Calculated properties

An O atom (bonded to 1 In, 1 Ga and 1 Zn; 2.77 Å from the defect) at an O vacancy holding one H (charge -1; as H on metal; the missing O was bonded to 2 Ga and 1 Zn; nearest metals Ga at 1.9 Å, Zn at 2.1 Å, Ga at 2.7 Å, Ga at 3.1 Å and Zn at 3.4 Å) in glassy InGaZnO$_4$ was studied in HSE06 on r²SCAN geometries (remark: such values missed their lab check; a learned potential made the glass; it may ionize in a larger cell; metals trap two of the electrons, and in HSE06 such forms are almost never as stable as charge +1), where its C_Q(¹⁷O) equals 4.36 MHz.